Computed values

DFT (LDA) gives BaCu2Al (R-3m, No. 166) (+0.75% uniaxial strain along [0001]) a volume of 21.6 Å³/atom.

DFT-PBEsol gives Lu3Zn2Ga (P4/mmm, No. 123) an elastic constant C33 of 101.9 GPa, an elastic constant C44 of 65.17 GPa, a Drude plasma energy (mean over directions) of 4.056 eV, a Drude plasma energy (in the basal plane) of 4.137 eV, a Drude plasma energy (along c) of 3.887 eV and a resistivity times mean free path, ρλ (mean over directions) of 13.96 10⁻¹⁶ Ω m².